Calculations on gaseous TeO2 (name: tellurium dioxide) with ωB97M-V//ωB97X-D3(BJ) yield an energy change of the cation on relaxation from the neutral geometry of -0.30 eV and an anion energy change on optimisation from the neutral molecule's geometry of -0.17 eV. With ωB97M-V//ωB97X-D3(BJ), we obtain for gaseous SiF3(OH) (name: trifluoro(hydroxy)silane) an energy change of the cation on relaxation from the neutral geometry of -0.95 eV. With ωB97M-V//ωB97X-D3(BJ), we obtain for gaseous SiFI3 (name: fluorotriiodosilane) an energy change of the cation on relaxation from the neutral geometry of -0.40 eV and an anion energy change on optimisation from the neutral molecule's geometry of -1.14 eV. Calculations on gaseous CHClBr2 (name: dibromochloromethane) with ωB97M-V//ωB97X-D3(BJ) yield an energy of the rearranged cation relative to the cation at the neutral geometry of -0.43 eV. Calculations on gaseous ZrF3 (name: zirconium trifluoride) with ωB97M-V//ωB97X-D3(BJ) yield an energy change of the cation on relaxation from the neutral geometry of -0.30 eV and an anion energy change on optimisation from the neutral molecule's geometry of -0.04 eV. With ωB97M-V//ωB97X-D3(BJ), we obtain for gaseous PbF (name: lead monofluoride) an energy change of the cation on relaxation from the neutral geometry of -0.07 eV and an anion energy change on optimisation from the neutral molecule's geometry of -0.06 eV. Calculations on gaseous Zn(OSiMe3)2 (name: bis(trimethylsiloxo)zinc) with ωB97M-V//ωB97X-D3(BJ) yield an energy change of the cation on relaxation from the neutral geometry of -0.74 eV. Calculations on gaseous WCp (name: (cyclopentadienyl)tungsten) with ωB97M-V//ωB97X-D3(BJ) (remark: a ground state's spin is unsure; a structure keeps a stray imaginary mode; the ion may have a lower form) yield an energy change of the cation on relaxation from the neutral geometry of -0.05 eV. With ωB97M-V//ωB97X-D3(BJ), we obtain for gaseous CF3OCF3 (name: bis(trifluoromethyl) ether) an energy change of the cation on relaxation from the neutral geometry of -1.09 eV. Calculations on gaseous V(NEtMe)4 (name: tetrakis(ethylmethylamido)vanadium) with ωB97M-V//ωB97X-D3(BJ) yield an energy change of the cation on relaxation from the neutral geometry of -0.92 eV. Calculations on gaseous BMe2(SMe) (name: (methanethiolato)dimethylborane) with ωB97M-V//ωB97X-D3(BJ) yield an energy change of the cation on relaxation from the neutral geometry of -0.38 eV. Calculations on gaseous Ru(Me-amd)2(CO) (name: carbonylbis(N,N'-dimethylacetamidinato)ruthenium) with ωB97M-V//ωB97X-D3(BJ) yield an energy change of the cation on relaxation from the neutral geometry of -0.31 eV. Calculations on gaseous c-Si6H12 (name: cyclohexasilane) with ωB97M-V//ωB97X-D3(BJ) yield an energy change of the cation on relaxation from the neutral geometry of -0.77 eV. Calculations on gaseous W(CO)5(CNMe) (name: pentacarbonyl(methyl isocyanide)tungsten) with ωB97M-V//ωB97X-D3(BJ) yield an energy change of the cation on relaxation from the neutral geometry of -0.21 eV. With ωB97M-V//ωB97X-D3(BJ), we obtain for gaseous GaBr2I (name: dibromoiodogallium) an energy change of the cation on relaxation from the neutral geometry of -0.37 eV and an anion energy change on optimisation from the neutral molecule's geometry of -1.28 eV. Calculations on gaseous SnCp (name: (cyclopentadienyl)tin) with ωB97M-V//ωB97X-D3(BJ) yield an energy change of the cation on relaxation from the neutral geometry of -0.80 eV and an E(anion, rearranged minimum) − E(anion, neutral geometry) of -0.43 eV.